DFT results

A nanosheet of CuC2NH2Br in P-1 (1L) was studied in HISS, where its valence band maximum below the vacuum level equals 5.66 eV.